Simulation summary

With r²SCAN, we obtain for HoCs3F6 (C2/m) an energy offset between the first and second valence bands of 0.00 eV.

With r2SCAN+rVV10, we obtain for MgNa2I2Br2 (Cmmm) an energy offset between the first and second valence bands of 0.00 eV.

With r²SCAN, we obtain for CdAlIO6 (P-31c) an energy offset between the first and second valence bands of 0.00 eV.

Calculations on AgCs5I4 (I4/mmm) with r2SCAN+rVV10 yield an energy offset between the first and second valence bands of 2.01 eV.